First-principles data

Calculations on an H atom (neighbours Zn at 1.81 Å (which has 4 O), Zn at 1.94 Å (4 O); nearest O at 2.32 and 2.58 Å) with the most spin in its sphere at interstitial H (charge 0; as H on metal; nearest metals Zn at 1.8 Å, Zn at 1.9 Å, Ga at 2.5 Å, Zn at 2.8 Å and Ga at 3.2 Å) in a-InGaZnO₄ model prepared by cooling at 3 K/ps with DFT-r2SCAN (remark: a learned potential made the glass; the structure isn't a minimum in HSE06; this form is never the stable one in HSE06) yield a s-orbital spin population in the atom's PAW sphere of 0.202 electrons.